## tetragonal RhMn4Ta5 (P4/mmm)
r2SCAN meta-GGA results
shear modulus (VRH average): 93.48 GPa
E_VRH: 249.6 GPa
C11: 409.0 GPa
C12: 133.2 GPa
C13: 209.9 GPa
C33: 345.2 GPa

## YAgO2 (P63/mmc)
PET-MAD-S 1.6 (machine-learned potential) results
shear modulus (VRH average): 35.51 GPa
E_VRH: 96.45 GPa
C11: 184.7 GPa
C12: 62.76 GPa
C13: 70.26 GPa
C33: 256.0 GPa

## tetragonal Ga2NiCo2PtFe2 (P-4m2)
SevenNet-l3i5 (machine-learned potential) results
shear modulus (VRH average): 44.93 GPa
E_VRH: 123.9 GPa
C11: 208.7 GPa
C12: 126.5 GPa
C13: 169.4 GPa
C33: 225.4 GPa

## monoclinic PbHf2KS6 (C2/c)
MACE-MPA-0 (machine-learned potential) results
shear modulus (VRH average): 10.29 GPa
E_VRH: 24.64 GPa
Poisson's ratio (Hill): 0.197
longitudinal sound velocity v_l (polycrystalline): 2.370 km s⁻¹
transverse elastic wave velocity in the polycrystal: 1.456 km s⁻¹
Debye temperature from elastic constants: 159.0 K

## tetragonal Al2Mn2Ba (I4/mmm)
MACE-MPA-0 (machine-learned potential) results
remark: doubtful: it relaxed to a cell whose proportions differ from the given one's by over 8%
shear modulus (VRH average): 31.36 GPa
E_VRH: 79.74 GPa
Poisson's ratio (Hill): 0.271
longitudinal sound velocity v_l (polycrystalline): 4.733 km s⁻¹
transverse elastic wave velocity in the polycrystal: 2.652 km s⁻¹
Debye temperature from elastic constants: 311.6 K

## tetragonal Ga5IrLa (P4/mmm)
PET-OMat-S (machine-learned potential) results
shear modulus (VRH average): 51.98 GPa
E_VRH: 128.1 GPa
C11: 161.1 GPa
C12: 23.78 GPa
C13: 50.70 GPa
C33: 146.0 GPa

## K2HgCl4 (C2/m)
r2SCAN meta-GGA results
shear modulus (VRH average): 8.55 GPa
E_VRH: 22.36 GPa
Poisson's ratio (Hill): 0.308
longitudinal sound velocity v_l (polycrystalline): 3.000 km s⁻¹
transverse elastic wave velocity in the polycrystal: 1.580 km s⁻¹

## cubic GaPtSr (P213)
MACE-MPA-0 (machine-learned potential) results
shear modulus (VRH average): 16.10 GPa
E_VRH: 43.95 GPa
C11: 70.63 GPa
C12: 46.18 GPa
C44: 19.35 GPa
Poisson's ratio (Hill): 0.365